| formula | symmetry | system | method | result | experiment |
|---|---|---|---|---|---|
| thallium cyanamide | I4/mmm, No. 139 | - | r2SCAN+rVV10 | density 7.45 g/cm3; cohesive energy E_c 4.16 eV atom⁻¹; Fermi-level density of states 0.18 per eV per atom | - |
| Al1 Co2 Ta1 | Fm-3m, No. 225 | no spin | r²SCAN | density 10.62 g/cm3; cohesive energy E_c 5.58 eV atom⁻¹; Fermi-level density of states 1.184 per eV per atom | - |
| In2 S1 Se2 | I4_1/amd, No. 141 | - | r2SCAN+rVV10 | density 5.23 g/cm3; decomposition energy (negative if stable) 21 meV/atom; cohesive energy E_c 3.44 eV atom⁻¹ | - |
| F2 H4 O3 Ti1 | P-1, No. 2 | - | r2SCAN+rVV10 | density 2.47 g/cm3; decomposition energy (negative if stable) 56 meV/atom; cohesive energy E_c 4.47 eV atom⁻¹ | - |
| Cu1 O6 Ti1 V1 | P2_1, No. 4 | - | r²SCAN | density 4.76 g/cm3; cohesive energy E_c 5.53 eV atom⁻¹ | - |
| Ca7Mg2Sb2Te6 | R-3m | - | r2SCAN+rVV10 | density 4.16 g/cm3; decomposition energy (negative if stable) 198 meV/atom; cohesive energy E_c 3.76 eV atom⁻¹ | - |
| Al1 Na1 Pt2 | Cmcm, No. 63 | - | r2SCAN+rVV10 | density 11.05 g/cm3; decomposition energy (negative if stable) 187 meV/atom; cohesive energy E_c 4.82 eV atom⁻¹; Fermi-level density of states 0.29 per eV per atom | - |
| Hf2TaOs | Fm-3m | - | r²SCAN | density 16.43 g/cm3; decomposition energy (negative if stable) 239 meV/atom; cohesive energy E_c 7.38 eV atom⁻¹; Fermi-level density of states 0.66 per eV per atom | - |
| Ag35 Ba1 | P-6m2, No. 187 | - | r²SCAN | density 10.00 g/cm3; decomposition energy (negative if stable) 62 meV/atom; cohesive energy E_c 2.81 eV atom⁻¹; Fermi-level density of states 0.27 per eV per atom | - |
| Ag1 In2 O4 Rb1 | P-6m2, No. 187 | - | r²SCAN | density 6.68 g/cm3; decomposition energy (negative if stable) -1 meV/atom; cohesive energy E_c 3.95 eV atom⁻¹ | - |
| B8 Ho2 Os1 Sc1 | Pmc2_1, No. 26 | - | r²SCAN | density 8.52 g/cm3; decomposition energy (negative if stable) 81 meV/atom; Fermi-level density of states 0.12 per eV per atom | - |
| orthorhombic perovskite barium cerium oxide | Pnma, No. 62 | - | r2SCAN+U | density 6.30 g/cm3; decomposition energy (negative if stable) -39 meV/atom | density 6.355 g/cm³ (perovskite type, X-ray cell volume) |
| TlAg8Mg16Ga7S32 | P-42m | - | r2SCANh | density 3.46 g/cm3 | - |
| Lu2 Ni1 Sn6 | Cmmm, No. 65 | - | r²SCAN | density 8.86 g/cm3; decomposition energy (negative if stable) 1 meV/atom; cohesive energy E_c 4.05 eV atom⁻¹; Fermi-level density of states 0.31 per eV per atom | - |
| Ni4 O16 V1 W3 | P1, No. 1 | - | r²SCAN | density 7.38 g/cm3; cohesive energy E_c 5.80 eV atom⁻¹; Fermi-level density of states 0.178 per eV per atom | - |
| Pd4 Ti2 Zn1 | I4/mmm, No. 139 | - | r²SCAN | density 9.28 g/cm3; decomposition energy (negative if stable) 7 meV/atom; cohesive energy E_c 4.52 eV atom⁻¹; Fermi-level density of states 0.50 per eV per atom | - |